DFT results

With ωB97M(2)//PBE0-D3(BJ), we obtain for the gas-phase reaction GeF2(OH)2 → GeF2(OH) + OH (remark: not checked against measurements) a reaction enthalpy for bond cleavage at 298 K of 440.2 kJ mol⁻¹.
Calculations on the gas-phase reaction YCp2(hmds) → YCp2 + hmds (hmds: bis(trimethylsilyl)amido) with ωB97M-V//PBE0-D3(BJ) (remark: not checked against measurements) yield a reaction enthalpy for bond cleavage at 298 K of 480.7 kJ mol⁻¹, a Gibbs free energy change of the reaction at 298 K and 1 bar of 413 kJ mol⁻¹, a Gibbs free energy change of the reaction at 500 K and 1 bar of 364 kJ mol⁻¹ and a Gibbs free energy change of the reaction at 700 K and 1 bar of 317 kJ mol⁻¹.
Calculations on the gas-phase reaction ZrCl(OiPr)3 → ZrCl(OiPr)2 + OiPr with ωB97M(2)//PBE0-D3(BJ) (remark: not checked against measurements) yield a reaction enthalpy for bond cleavage at 298 K of 488.1 kJ mol⁻¹.
Calculations on the gas-phase reaction Pt(CO)3(NMe3) → Pt(CO)3 + NMe3 with PBE0-D3(BJ) (remark: not checked against measurements) yield a reaction enthalpy for bond cleavage at 298 K of 29.8 kJ mol⁻¹ and a reaction entropy change at 298 K, 1 bar of 152 J/(mol K).
Calculations on the gas-phase reaction Zr(NH2)(OMe)3 → Zr(OMe)3 + NH2 with ωB97M-V//PBE0-D3(BJ) (remark: not checked against measurements) yield a reaction enthalpy for bond cleavage at 298 K of 407.6 kJ mol⁻¹, a Gibbs free energy change of the reaction at 298 K and 1 bar of 360 kJ mol⁻¹, a Gibbs free energy change of the reaction at 500 K and 1 bar of 327 kJ mol⁻¹ and a Gibbs free energy change of the reaction at 700 K and 1 bar of 294 kJ mol⁻¹.
Calculations on the gas-phase reaction SiCl(NMe2)3 → Si(NMe2)3 + Cl with r2SCAN-D4//PBE0-D3(BJ) yield a reaction enthalpy for bond cleavage at 298 K of 481.4 kJ mol⁻¹.
With r2SCAN-D4//PBE0-D3(BJ), we obtain for the gas-phase reaction SiF3(dmp) → SiF3 + dmp (dmp: 3-dimethylaminopropyl) (remark: not checked against measurements) a reaction enthalpy for bond cleavage at 298 K of 399.4 kJ mol⁻¹.
With PBE0-D3(BJ), we obtain for the gas-phase reaction PMe2(SMe) → PMe2 + SMe (remark: not checked against measurements) a reaction enthalpy for bond cleavage at 298 K of 274.0 kJ mol⁻¹ and a reaction entropy change at 298 K, 1 bar of 164 J/(mol K).